DFT results

[optB86b-vdW on r2SCAN geometries] Ta2C (space group P-3m1, trigonal), Cr(Ta) center (remark: not checked against measurements): dissolution energy of Cr with elemental bulk Cr and Ta as reference states = 1.45 eV